GaGeSbSe in P3m1 / r2SCAN+rVV10 / nearest neighbours (Ga–Ge): 2.42 Å / nearest neighbours (Ga–Se): 2.51 Å / nearest neighbours (Ge–Sb): 2.61 Å
Pd4PtIn5 intermetallic in P4/mmm, #123 / DFT (r2SCAN) / reflectance (450 nm): 42 % / reflectance (550 nm): 45 % / reflectance (633 nm): 46 % / reflectance (650 nm): 51 %